one Zn-for-Al substitution 5.4 Å deep in Al3Ti(110) with Al termination by rev-vdW-DF2 => height of the zinc atom over the uppermost atoms of the pristine surface -5.37 Å, Zn offset from the lattice site 0.01 Å, closest zinc–aluminum contact distance 2.68 Å, closest zinc–titanium contact distance 2.87 Å, net charge on zinc (Bader partitioning) -0.84 e, maximum relaxation distance of any host atom 0.04 Å
Zn substituting for one Co atom at a depth of 0.2 Å in Al/Co-terminated CoAl(110) by rev-vdW-DF2 => height of the zinc atom over the uppermost atoms of the pristine surface 0.46 Å, Zn offset from the lattice site 0.66 Å, closest zinc–aluminum contact distance 2.59 Å, closest zinc–cobalt contact distance 2.82 Å, net charge on zinc (Bader partitioning) -0.48 e, maximum relaxation distance of any host atom 0.12 Å